Calculated properties

| crystal | system | theory | remark | result |
|---|---|---|---|---|
| gaseous InH2I | name: dihydridoiodoindium | r2SCAN-D4//ωB97X-D3(BJ) | not checked against measurements | vertical ionization potential 9.23 eV; adiabatic ionization potential 8.96 eV; adiabatic electron affinity (AEA) 1.31 eV |
| gaseous CFCl3 | name: trichlorofluoromethane | ωB97M-V//ωB97X-D3(BJ) | - | vertical ionization potential 11.66 eV |
| gaseous SbCl2I | name: dichloroiodoantimony | r2SCAN-D4//ωB97X-D3(BJ) | not checked against measurements | vertical ionization potential 9.55 eV; adiabatic ionization potential 9.47 eV; adiabatic electron affinity (AEA) 2.11 eV |
| gaseous CrO2HEt | name: ethylhydridodioxochromium | B2GP-PLYP-D3(BJ)//ωB97X-D3(BJ) | not checked against measurements; the double hybrid and the other functionals disagree; spin-contaminated | vertical ionization potential 13.10 eV; adiabatic ionisation potential (AIP) for forming the rearranged cation 8.60 eV; electron affinity (adiabatic, anion rearranged) 1.53 eV; VDE of the rearranged anion 2.22 eV |